Calculated properties

HSE06 on r2SCAN geometries gives an O atom (bonded to 3 Ga and 1 Zn; 3.23 Å from the defect) at interstitial H (charge -1; as a hydroxyl; nearest metals Ga at 2.5 Å, Zn at 2.7 Å, In at 3.0 Å, In at 3.2 Å and Zn at 3.6 Å) in InGaZnO₄ in the amorphous state (remark: such values missed their lab check; a learned potential made the glass; metals trap two of the electrons, and in HSE06 such forms are almost never as stable as charge +1; includes a lasting rearrangement of the glass) a ¹⁷O QCC (C_Q) of 2.33 MHz.